{"compound": "orthorhombic EuMgHF3", "space_group": "Cmc21, no. 36", "method": "r2SCAN", "average volume per atom [Å3/atom]": 13}
{"compound": "tetragonal lanthanum cobalt silicide (LaCoSi)", "space_group": "P4/nmm, no. 129", "method": "PBEsol", "average volume per atom [Å3/atom]": 19}